compound & space group & functional & remark & result \\
\hline
ordered In$_{0.5}$Sc$_{0.5}$N & P-4m2 & GGA-PBE & - & elastic constant C13 111.0 GPa; elastic constant C33 158.6 GPa; elastic constant C44 61.58 GPa; Poisson's ratio (Hill average) 0.345; longitudinal speed of sound in a polycrystal 6.117 km/s; transverse speed of sound in a polycrystal 2.976 km/s \\
InAl$_2$Bi$_3$ & P3m1 & BLYP+D3 & doubtful & elastic constant C13 19.71 GPa; elastic constant C33 77.60 GPa; elastic constant C44 17.77 GPa \\